We ran rev-vdW-DF2//r2SCAN+rVV10 on the reaction O-H* + HfCl4 → O-HfCl3* + HCl (first ligand exchange) on Si(111), with one OH on each top Si atom (1.15 nm² cell) (remark: not checked against measurements) and found that its E_ads before reaction (negative = bound) is -0.97 eV, its energy change on going from the separated reactants to the separated products is -0.92 eV, its energy change from separated reactants to products still adsorbed on the surface is -1.01 eV and its desorption energy of the gaseous product is 0.10 eV.
When the etch step (*O)4Si + H2O(g) → (*O)3Si(OH) + *OH (H2O breaking the Si-O back bond) on bare α-quartz SiO2(0001), closed by siloxane bridges (1.44 nm² cell) is calculated with HSE06-D3(BJ)//r2SCAN+rVV10 with a CCSD(T) cluster correction (remark: not checked against measurements), the adsorption energy E_ads before reaction (negative = exothermic) is -0.18 eV and the ΔE_rxn from isolated reactants to product is 1.93 eV.